Simulation summary

LAK on r2SCAN geometries gives an O atom (bonded to 2 Ga and 2 Zn at 1.82 to 2.20 Å) in low-density amorphous InGaZnO4 (5.24 g/cm³) (pristine, quenched model 8) (remark: such values missed their lab check; a learned potential made the glass) a ¹⁷O quadrupolar coupling constant C_Q of -2.76 MHz.